Computed values

Formula & Symmetry & System & Theory & Remark & Energy of substitution [eV] \\
\hline
TaNbVN3 & P3m1 & Na substituting for Ta, 1 in 4 & DFT (r2SCAN) & - & 4.16 \\
Hf2SSeTe2 & P3m1 & As substituting for S, 1 in 4 & PBE+D3(BJ) & - & 2.02 \\
rock-salt RbH & No. 225 & substitutional Ba impurity at the Rb site (BaRb), 1 in 27 & DFT (LDA) & doubtful & -0.02 \\
InAlPAs & Pm & Mg substituting for In (site 2 of 3), 1 in 6 & PET-MAD-S 1.6 (machine-learned potential) & - & -0.09 \\
α-Ga4GeO8 & C2/m & Sn substituting for Ga (6-fold site), 1 in 8 & DFT (LDA) & doubtful: it includes the strain energy of another functional's geometry & 2.44 \\
ordered In₀.₅Al₀.₅Sb & No. 115 & substitutional Ni impurity at the Al site (NiAl), under -2.25% of biaxial strain in the (001) plane, 1 in 8 & MACE-MPA-0+D3(BJ) (machine-learned potential) & - & 0.43 \\
Al3 Pt2 & No. 164 & substitutional Sn impurity at the Al site (SnAl) (11-fold site), under -0.8% of biaxial strain in the (0001) plane, 1 in 27 & vdW-DF-cx & doubtful: it includes the strain energy of another functional's geometry & 1.45 \\
O2 Th1 & No. 139 & substitutional F impurity at the O site (FO), under -2% of biaxial strain in the (001) plane, 1 in 16 & SevenNet-l3i5 (machine-learned potential) & - & 0.63 \\
Cu1 O2 Zn1 & No. 156 & substitutional F impurity at the O site (FO) (site 3 of 6), 1 in 18 & DFT (r2SCAN) & - & -1.44 \\
Fe1 Mn1 Ni1 Pt1 & No. 99 & substitutional Ag impurity at the Fe site (AgFe), 1 in 8 & DFT (LDA) & - & 0.67 \\
Al1 N4 Sc2 Y1 & No. 8 & substitutional O impurity at the N site (ON) (next to 1 Al, 4 Sc and 1 Y), 1 in 16 & MACE-MPA-0 (machine-learned potential) & - & -3.29 \\
La2FeCoSi2 & P-4m2 & Au substituting for Co, 1 in 4 & DFT-PBEsol & - & 0.75 \\
B20 CoSi & No. 198 & substitutional Pd impurity at the Co site (PdCo), 1 in 16 & PBE+rVV10L & doubtful: it includes the strain energy of another functional's geometry & 0.82 \\
L12 AgAu3 & Pm-3m & Cu substituting for Ag, 1 in 8 & PET-OMat-S (machine-learned potential) & - & 0.16 \\
galena (PbS) & - & substitutional As impurity at the S site (AsS), 1 in 16 & PET-OMAD-S (machine-learned potential) & - & 1.39 \\
ordered Sc₀.₈Ga₀.₂N & No. 166 & substitutional Al impurity at the Ga site (AlGa), 1 in 4 & DFT-PBEsol & - & -2.12 \\